crystal; symmetry; theory; remark; result
In₃Ga₃AlAs₇; R3m, No. 160; DFT-PBEsol; without LO-TO splitting; highest-frequency Γ mode without LO–TO splitting 357 1/cm
Sc₂CrN₃; C2/m, No. 12; PET-OMat-S (machine-learned potential); -; bulk modulus B 200 GPa